CaAu2Al in P63/mmc
functional: SevenNet-0 (machine-learned potential)
bulk modulus K: 66 GPa

β-ZrSi(100) slab in Cmcm, 9.3 Å thick film
functional: r2SCAN
average DOS within approximately ±0.2 eV of the Fermi level: 0.677 states/eV per atom

Co3Pd2 in P3m1, iron on the cobalt site (Fe_Co) (site 6 of 6), 16.7% Fe-doped
functional: r2SCAN
average DOS within approximately ±0.4 eV of the Fermi level: 0.740 states/eV per atom
spin polarization near the Fermi level: -64.18 %
net spin magnetisation per cell: 13.82 μ_B
maximum local spin moment: 3.199 μ_B

PdAuAl4(101) slab in P4/mmm, 6.9 Å thick film
functional: r²SCAN+D3(BJ)-ATM+SOC
average DOS within approximately ±0.2 eV of the Fermi level: 0.498 states/eV per atom

SnGe2Si4 in P1, thallium on the tin site (Tl_Sn) (next to 1 Ge, 1 Si and 2 Sn), site fraction 1/4
functional: mBEEF
remark: doubtful: it includes the strain energy of another functional's geometry
substitution energy: 0.27 eV

La3Ir3Ga2 in P21/m, neutral gallium-on-iridium antisite (Ga_Ir) (8-fold site), 32-atom simulation cell
functional: vdW-DF-C09
average DOS within approximately ±0.4 eV of the Fermi level: 0.672 states/eV per atom

Hf7TaC6N2 in Cm, neutral hafnium vacancy defect (v_Hf) (site 6 of 7), pure-element reservoirs, 48-atom supercell
functional: PBEsol
E_f: 8.20 eV

YCo2Zn(11-20) slab in R3m, 8.0 Å thick film
functional: PBEsol
⟨d_NN⟩: 2.427 Å
extent of the slab's atomic coordinates along the surface normal: 6.290 Å
smallest interatomic separation: 2.187 Å